Simulation summary

compound	case	functional	remark	length of the H–H bond in the adsorbed state [Å]
H$_2$ adsorbate on the Al termination of Al$_3$Ta(110) with an existing N(CH$_3$)$_2$ adlayer (3.6 N(CH$_3$)$_2$ nm⁻²)	periodic surface cell of 1.4 square nanometres	rev-vdW-DF2	-	0.75
H$_2$ adsorbate on tetragonal WSi$_2$(112) (Si termination) precovered with CH at 4.8 nm⁻²	periodic surface cell of 1.24 square nanometres	rev-vdW-DF2	the surface itself rearranges	0.75